DFT results

At the HISS level, a (10-11) surface slab of Ta5Nb2Ni6 (with a thickness of about 8 Å, orientation given in the ordered crystal's own axes) shows a density of states within about 0.2 eV of the Fermi energy of 0.611 states/eV per atom.
At the optPBE-vdW level, the (10-11) surface of Ca4Ag2Ga in R-3m (8.8 Å film) shows a density of states within about 0.2 eV of the Fermi energy of 0.580 states/eV per atom.
According to HISS, tetragonal Ti3RuZn2(110) in P4/mmm (d_slab = 10.9 Å) has a density of states within about 0.2 eV of the Fermi energy of 0.506 states/eV per atom.
At the DFT (r2SCAN) level, tetragonal Nb2Cu(001) in P4/nmm (d_slab = 9.0 Å) shows a density of states within about 0.2 eV of the Fermi energy of 0.994 states/eV per atom.
According to DFT (PBEsol), the (101) surface of IrNiSn4 in P4/mmm (7.2 Å film) (remark: doubtful) has a density of states within about 0.2 eV of the Fermi energy of 0.387 states/eV per atom.
According to DFT (r2SCAN), the (110) surface of AlY in Pm-3m (10.1 Å film) has a density of states within about 0.2 eV of the Fermi energy of 0.533 states/eV per atom.
At the hybrid DFT (HSE06) level, orthorhombic Au3In4Sb2(100) in Immm (d_slab = 9.3 Å) shows a density of states within about 0.2 eV of the Fermi energy of 0.283 states/eV per atom.
At the r2SCAN+SOC level, PtSi2 in Pnnm shows a density of states within about 0.2 eV of the Fermi energy of 0.308 states/eV per atom.
According to vdW-DF3-opt2, triclinic Au3Ge2 in P-1 has a density of states within about 0.2 eV of the Fermi energy of 0.346 states/eV per atom.
According to DFT (LDA), trigonal MgCuAs in P3m1 has a density of states within about 0.2 eV of the Fermi energy of 0.115 states/eV per atom.
According to HSEsol, hexagonal BaGa(11-20) in P63/mmc (d_slab = 8.4 Å) (remark: doubtful) has a density of states within about 0.2 eV of the Fermi energy of 0.989 states/eV per atom.
According to hybrid DFT (HSE06), trigonal Hf2CuZn6(10-10) in P-3m1 (d_slab = 9.2 Å) has a density of states within about 0.2 eV of the Fermi energy of 0.448 states/eV per atom.
At the BEEF-vdW level, monoclinic Hf2PtAu(100) in P21/m (d_slab = 10.2 Å) (remark: doubtful) shows a density of states within about 0.2 eV of the Fermi energy of 0.674 states/eV per atom.
According to hybrid DFT (HSE06), the (001) surface of Ni4Au2Si7 in C2/m (14.9 Å film) has a density of states within about 0.2 eV of the Fermi energy of 0.281 states/eV per atom.
At the r2SCAN+SOC level, Sc2BiS in R-3m shows a density of states within about 0.2 eV of the Fermi energy of 0.527 states/eV per atom and a Fermi-surface average of v_F of 4.261 10⁵ m/s.
According to vdW-DF3-opt2, hexagonal HfCu2(11-20) in P6/mmm (d_slab = 8.4 Å) (remark: doubtful) has a density of states within about 0.2 eV of the Fermi energy of 0.822 states/eV per atom.